Calculated properties

aqueous reaction H2O + H10N6OSi4 (SMILES O[Si]12N[SiH]3N[SiH](N[SiH](N3)N1)N2) → H12N6O2Si4 (SMILES N[SiH]1N[SiH]2N[SiH](N1)N[Si](O)(O)N2), undissociated molecules at 1 mol/L in pure water, no explicit solvent; r2SCAN-D4/SMD//B3LYP-D4 (remark: checked against only a few measurements); reaction free energy at 25 °C: -95.3 kJ mol⁻¹
aqueous reaction HOOCCOOH + Sn(OH)3(OGa(OH)2(H2O)) → Sn(OH)3(OC(O)(C(O)(OH))) + Ga(OH)3(H2O), undissociated molecules at 1 mol/L in pure water, no explicit solvent; LC-ωPBE-D3(BJ)/SMD//B3LYP-D4 (remark: checked against only a few measurements); reaction free energy at 25 °C: -2.7 kJ mol⁻¹
aq. reaction forming Si(OH)₄ plus AlBr(OH)₂(H₂O) from HBr plus Si(OH)₃(OAl(OH)₂(H₂O)), undissociated molecules at 1 mol/L in pure water, no explicit solvent; ωB97M-V/SMD//B3LYP-D4 (remark: checked against only a few measurements); reaction free energy at 25 °C: -20.6 kJ mol⁻¹; reaction electronic energy: -14.2 kJ mol⁻¹
the aqueous reaction Br2 + SiH2(SiH3)2 → SiH3Br + SiH2Br(SiH3), undissociated molecules at 1 mol/L in pure water, no explicit solvent; r2SCAN-D4/SMD//B3LYP-D4 (remark: checked against only a few measurements); reaction free energy at 25 °C: -264.9 kJ mol⁻¹